First-principles data

Cu₂Rb₃F₆ (I4/mmm) was studied in r²SCAN, where its spontaneous magnetization equals 0.063 T and its spin polarisation at the Fermi level equals -100 %. Within r²SCAN+U, V3O5 (P2/c) is found to have a spontaneous magnetization of 0.71 T. Within r²SCAN, CoFeP (P6̄2m) is found to have a spontaneous magnetization of 0.80 T and a spin polarisation at the Fermi level of -54 %. GaRuLa₄ (C2/c) was studied in r²SCAN, where its spontaneous magnetization equals 0.069 T and its spin polarisation at the Fermi level equals 10 %. Within r²SCAN, PtRuMn₆ (P4/mmm) is found to have a spontaneous magnetization of 0.78 T and a spin polarisation at the Fermi level of -38 %. MnCr2Te4 (Fd-3m) was studied in r²SCAN+rVV10, where its spontaneous magnetization equals 0.68 T and its spin polarisation at the Fermi level equals 100 %. NiFe₂Mo (P4/mmm) was studied in r²SCAN, where its spontaneous magnetization equals 0.53 T and its spin polarisation at the Fermi level equals -20 %. Within r²SCAN, Co3Ir (I4/mmm) is found to have a spontaneous magnetization of 1.65 T and a spin polarisation at the Fermi level of -68 %. Within r²SCAN, Sc₂MnLi₃S₆ (C2/m) is found to have a spontaneous magnetization of 0.22 T and a spin polarisation at the Fermi level of 100 %. HgCu₂Rb₃F₉ (P3̄m1) was studied in r²SCAN, where its spontaneous magnetization equals 0.10 T and its spin polarisation at the Fermi level equals -100 %. C3H10CuO8 (P-1) was studied in r²SCAN+rVV10, where its spontaneous magnetization equals 0.064 T. Within r²SCAN+U, Mn₂MgGe₄O₁₂ (C2) is found to have a spontaneous magnetization of 0.41 T.